r2SCAN gives a trigonal magnesium phosphide(11-20) slab (No. 164) (d$_{slab}$ = 8.3 Å) an E$_{vac}$ − E$_{CBM}$ of 3.11 eV.
PBEsol gives an orthorhombic titanium orthosilicate(100) slab (No. 65) (d$_{slab}$ = 9.4 Å) an E$_{vac}$ − E$_{CBM}$ of 6.86 eV.
PBE predicts that a trigonal GeSiCSn(11-20) slab (No. 156) (d$_{slab}$ = 7.4 Å) has an E$_{vac}$ − E$_{CBM}$ of 4.32 eV.
PBE0@PBE predicts that a (110)-oriented slab of silica (approx. thickness 12 Å, Se instead of the outermost O) has an E$_{vac}$ − E$_{CBM}$ of 3.24 eV.
PBE+D3 gives the (11-20) surface of InGa2Al2Sb5 (R3m) (4.5 Å film) an E$_{vac}$ − E$_{CBM}$ of 3.55 eV.
PW91 predicts that the (110) surface of zinc-blende GaP (F-43m) (7.7 Å film) has an E$_{vac}$ − E$_{CBM}$ of 4.11 eV. In the lab, the (110) surface of GaP (F-43m) shows an electron affinity of 3.45 eV (single crystal, (110) face, cleaved surface, approximate preliminary value, photoemission).
r2SCAN gives the (100) surface of Na4MgTe2Cl2 (I4/mmm) (11.8 Å film) an E$_{vac}$ − E$_{CBM}$ of 2.35 eV.
PBE+D3(BJ) predicts that a rhombohedral GaAlNP(11-20) slab (No. 160) (d$_{slab}$ = 5.3 Å) has an E$_{vac}$ − E$_{CBM}$ of 4.60 eV.